First-principles data

When Br1 I1 K4 O1 (#107) is calculated with MACE-MPA-0 (machine-learned potential), the GH is 6.67 GPa, the E_Hill is 17.33 GPa, the elastic stiffness c11 is 26.12 GPa, the elastic stiffness c12 is 6.99 GPa, the elastic stiffness c13 is 8.26 GPa and the elastic stiffness c33 is 30.15 GPa.
When Ag1 Ir2 Mg3 (#123) is calculated with r2SCAN-L, the average DOS within approximately ±0.4 eV of the Fermi level is 0.373 states/eV per atom.
When VMnGa (I4mm) (-0.75% uniaxial strain along [001]) is calculated with PET-OMat-S (machine-learned potential) (remark: without LO-TO splitting), the ω_max(Γ) is 313 cm^-1.
When ZrTiSi (P4/nmm) is calculated with DFT-r2SCAN, the average volume per atom is 17.6 Å3/atom.
When Ag2 In1 Ta1 (#216) is calculated with DFT-r2SCAN, the average DOS within approximately ±0.2 eV of the Fermi level is 0.626 states/eV per atom, the ⟨vF⟩ is 3.353 10⁵ m/s, the Drude ħω_p (rms average over x, y and z) is 3.759 eV and the directionally averaged resistivity–mean free path product is 15.78 10⁻¹⁶ Ω m².
We ran DFT-HSE06 on L12 HfPt3 (biaxially strained by -2.25% in the (001) plane) (remark: without LO-TO splitting) and found that its ω_max(Γ) is 183 cm^-1.
We ran DFT-HSE06 on NaCl-type scandium monosulfide (uniaxially strained by -0.75% along [001]) (remark: without LO-TO splitting) and found that its ω_max(Γ) is 344 cm^-1.
We ran HSE06+D3(BJ) on diphosphorus triselenide (P2Se3) (#164) (remark: doubtful) and found that its orientationally averaged effective hole mass (harmonic average) is 0.268 mₑ.
We ran MACE-MPA-0 (machine-learned potential) on Au1 Cu1 In4 (#123) and found that its average volume per atom is 23.5 Å3/atom.
We ran PBEsol+D3 on SiSSe (Ima2) (+2% biaxial strain in the (010) plane) (remark: doubtful: it relaxed to a cell whose proportions differ from the given one's by over 8%) and found that its lowest optical-branch frequency at the BZ center (negative for an imaginary mode) is 69.25 cm^-1.
We ran DFT-PBEsol on zincblende zinc oxide and found that its GH is 38.85 GPa, its E_Hill is 107.0 GPa, its elastic stiffness c11 is 169.8 GPa, its elastic stiffness c12 is 132.9 GPa, its elastic stiffness c44 is 63.65 GPa and its Poisson's ratio (Voigt–Reuss–Hill average) is 0.377. In the lab, ZnO (P63mc) shows a Poisson's ratio of 0.36 (polycrystal, 298 K). In the lab, ZnO (wurtzite, P63mc) shows a Young's modulus of 124 GPa. In the lab, ZnO (zincite, P63mc) shows a shear modulus of 46.3 GPa (single crystal, 298 K, constant electric field).
When Al3 La1 Ni2 (#191) is calculated with DFT-HSE06, the theoretical bandgap energy is 0.00 eV.
We ran DFT-PBEsol on Ba2LuTaO6 (Fm-3m) and found that its heat of formation is -3.27 eV atom⁻¹.
When Ru2 Ta1 V1 (#123) (keeping the ZrVRu2 lattice) is calculated with DFT-r2SCAN (remark: without LO-TO splitting), the ω_max(Γ) is 212 cm^-1.
We ran DFT-PBEsol on Al1 Ga5 N2 P4 (#156) and found that its lowest optical-branch frequency at the BZ center (negative for an imaginary mode) is 49.32 cm^-1.
We ran BEEF-vdW on Hf2 Pd1 Pt1 (#38) and found that its average volume per atom is 18.9 Å3/atom.